At the r2SCAN+D3(BJ)-ATM level, ordered SrZr0.5Ti0.5O3 (C2/m) shows a static k value of 68.